DFT results

KYRuH6 in F-43m, Sr substituting for K, 1 in 8
functional: DFT-HSE06
remark: doubtful: it includes the strain energy of another functional's geometry
substitution energy: -0.9 eV

La6CO5 in C2/m
functional: DFT-r2SCAN
lattice constant a: 6.379 Å
lattice constant b: 11.06 Å
lattice constant c: 6.394 Å